Cs2NaAl3F12 (space group R-3m); DFT-r2SCAN; avg. Bader vol. (Cs) 35.5 Å³; avg. Bader vol. (Na) 7.9 Å³; avg. Bader vol. (Al) 3.0 Å³; avg. Bader vol. (F) 14.3 Å³
Mg5TiPt6 (space group Immm); DFT-r2SCAN; avg. Bader vol. (Mg) 5.2 Å³; avg. Bader vol. (Ti) 9.0 Å³; avg. Bader vol. (Pt) 25.2 Å³
Mg₂Zn₂Al₃ (space group C2/m, no. 12); DFT-r2SCAN; avg. Bader vol. (Mg) 6.8 Å³; avg. Bader vol. (Zn) 27.0 Å³; avg. Bader vol. (Al) 18.7 Å³
KReF₆ (space group R3̄m, no. 166); DFT-r2SCAN; avg. Bader vol. (K) 19.4 Å³; avg. Bader vol. (Re) 10.2 Å³; avg. Bader vol. (F) 15.3 Å³
Cu5Au2Si (space group I4/mmm); DFT-r2SCAN; avg. Bader vol. (Cu) 11.1 Å³; avg. Bader vol. (Au) 18.1 Å³; avg. Bader vol. (Si) 13.3 Å³
Ag₂GaCl₆ (space group C2/c, no. 15); r2SCAN+rVV10; avg. Bader vol. (Ag) 17.7 Å³; avg. Bader vol. (Ga) 11.1 Å³; avg. Bader vol. (Cl) 28.0 Å³
Fe5NiSi2 (space group P-4m2); DFT-r2SCAN; avg. Bader vol. (Fe) 10.5 Å³; avg. Bader vol. (Ni) 11.3 Å³; avg. Bader vol. (Si) 12.3 Å³
NiIrPt (space group P4/nmm, no. 129); DFT-r2SCAN; avg. Bader vol. (Ni) 9.6 Å³; avg. Bader vol. (Ir) 14.9 Å³; avg. Bader vol. (Pt) 15.8 Å³